DFT results

Formula & Space group & Case & Method & Density of states within about 0.4 eV of the Fermi level [states/eV per atom] \\
\hline
TiTaSi$_2$ & P$\bar{6}$m2 & substitutional Zr on the Ti site (ZrTi), 11.1% Zr-doped & GGA-PBEsol & 0.505 \\